amorphous InGaZnO<sub>4</sub>, In atom (bonded to 6 O; 2.23 Å from the defect) at an O vacancy (charge +2; the missing O was bonded to 3 In and 1 Zn; nearest metals In at 2.2 Å, Zn at 2.3 Å, In at 2.4 Å, In at 2.6 Å and Ga at 3.1 Å) by HSE06 on r2SCAN geometries (remark: such values missed their lab check, which had only other elements; a learned potential made the glass) -> quadrupole coupling C_Q of ¹¹⁵In 321 MHz